With PBEsol+DMFT, we obtain for C3 Ga2 Ti5 in R-3m a largest paramagnetic-state d-shell local moment at long times of 0.070 Bohr magnetons, a largest unscreened (instantaneous) d-shell local moment of 1.550 Bohr magnetons and a ratio of the quasiparticle effective mass to the band mass of 1.092.